| compound | space group | system | functional | remark | result |
|---|---|---|---|---|---|
| tetragonal (P42/nmc) HfO2 with Y on 3.12% of the cation sites and H on 1.56% of the anion sites | - | stress-free, one quasi-random Hf31YO63H cell | r2SCAN+rVV10 | - | Born effective charge Z* of Y (average) 3.87 e; Born effective charge Z* of Hf (average) 5.26 e; Born effective charge Z* of O (average) -2.64 e; Born effective charge Z* of H (average) -0.94 e |
| hexagonal La2O3 | P-3m1 | N on O's site next to Sr on La's site, charge +3, spin 1/2, on the O site with 4 La at a mean 2.39 Å, about C1 symmetry, nucleus: O with 6 La at 2.60 to 2.80 Å, 3.23 Å from the atom with the most spin | DD-PBE0 on HSE06 geometries | the sign means little, as η is near 1 | ¹⁷O quadrupole coupling constant 0.80 MHz |
| solid V(C13H19)2 (C13H19 has SMILES C=C(C)[CH-]C1=CCC2CC1C2(C)C) | - | molecular crystal, space group P212121, 8 formula units per primitive cell | rev-vdW-DF2 | - | ⟨V–C⟩ 2.219 Å; closest approach of hydrogen atoms in different molecules 1.97 Å; minimum intermolecular C–H distance 2.61 Å; closest approach of carbon atoms in different molecules 3.39 Å |
| amorphous multicomponent oxide with In, Ga and Zn cations in a mole ratio of 3:2:1 | - | O atom (neighbours Ga at 1.81 Å (which has 4 O), Ga at 1.85 Å (4 O), Zn at 1.96 Å (4 O)), defect-free, quenched sample 7, 1 eV broadening, energy scale calibrated to ZnO's measured peak | LAK with a full core hole on r2SCAN geometries | such values missed their lab check; a learned potential made the glass | rising-edge energy at 0.25 Mb in the O K-edge absorption spectrum 532.63 eV; intensity-weighted mean energy of the O K-edge absorption (528–548 eV) 538.83 eV; X-ray absorption peak energy E$_{p}$ (O K edge, 1st of 2 peaks) 536.5 eV; O K-edge absorption peak energy (2nd of 2 peaks) 544.5 eV |
| YAl$_{3}$N$_{4}$ | Cm | Pt$_\text{Al}$, an ordered alloy, on the 2a site with 4 N neighbours at a mean 1.95 Å, with the pure elements as reservoirs | r2SCAN with HSE06 band edges | not checked against measurements | energy of defect formation with the Fermi level at the gap centre 6.04 eV; energetically most favorable charge state, Fermi level halfway between VBM and CBM 0.00 e |
| F-43m AlP containing 3.8×10²⁰ cm⁻³ of Te_P defects (1.56% of P sites) | - | periodic array of neutral dopants, at the undoped r2SCAN lattice | r2SCAN | not checked against measurements | direction-averaged linear strain of the lattice at zero stress 0.143 %; linear lattice strain per unit dopant concentration 3.75 Å^3; calculated strain-induced band-gap shift (dopant lattice strain only) 0.008 eV |
| C | Fd-3m | Mg on C's site, net spin 1 μB at charge -1 and 0 μB at charge -2 | r2SCAN | - | ΔQ in the one-dimensional configuration coordinate diagram (-1/-2) 0.19 amu^½ Å; maximum ionic displacement between the -1 and -2 charge states 0.02 Å |
| ZnSe | F-43m | Fe on Zn's site at the perfect screw dislocation, Burgers vector 1/2⟨110⟩, line along ⟨110⟩, lowest core structure found, one defect per 16.0 Å of line | r2SCAN | this method missed its lab check in Si | E$_{b}$ to the dislocation (q = 0, E$_{b}$ > 0 attractive) 0.18 eV; E$_{b}$ to the dislocation (q = +1, E$_{b}$ > 0 attractive) 0.30 eV |